Task: estimate the r2SCAN+rVV10 result for BF3 adsorbed on fluorinated wurtzite ZnO(10-10), with 11.9 F per nm² (coverage 0.75 per nm², intact) (remark: the surface is metastable, as it has a lower form).
Answer: shortest F-Zn bond length between adsorbate and surface 2.17 Å, shortest B-O bond length between adsorbate and surface 1.50 Å and largest change in B–F bond distance upon adsorption 0.101 Å